G0W0 from r2SCAN predicts that RbSb4O6I (P6/mmm, hexagonal) has a computed fundamental band gap from G₀W₀ of 4.16 eV.